Computed values

TaWCo6 [I4mm] / vdW-DF (remark: doubtful: it includes the strain energy of another functional's geometry) / formation energy: -0.1 eV/atom